{"compound": "hexagonal Ag1 Al2 Cu1", "space_group": "P-6m2", "system": "under biaxial strain of +3% in the (10-10) plane", "method": "r²SCAN+rVV10", "volume per atom [A^3/atom]": 15.3}